{"compound": "Ni4Te3SO4", "space_group": "I4mm", "method": "AM05", "remark": "doubtful: it includes the strain energy of another functional's geometry", "mixing enthalpy with respect to P4/nmm NiTeO and P4/nmm NiSO [meV atom⁻¹]": -6.348}